First-principles data

Al4Se3S (space group P3m1), +0.5% uniaxial strain along [11-20]
functional: PBE+D3(BJ)
volume: 23.8 Å³/atom